First-principles data

We ran DFT-LDA on triclinic Pb3Se2Br2 (space group P-1, No. 2) and found that its directionally averaged hole effective mass (harmonic mean) is 0.401 mₑ.
We ran r2SCAN meta-GGA on monoclinic LuInTeSe (space group Cm, No. 8) and found that its directionally averaged hole effective mass (harmonic mean) is 0.445 mₑ.
We ran DFT (PBEsol) on tetragonal HfFe4Ge6 (space group I-42m, No. 121) (remark: doubtful) and found that its directionally averaged hole effective mass (harmonic mean) is 1.531 mₑ.
When cubic H8N2ClF (space group F-43m, No. 216) is calculated with r2SCAN meta-GGA, the directionally averaged hole effective mass (harmonic mean) is 1.878 mₑ.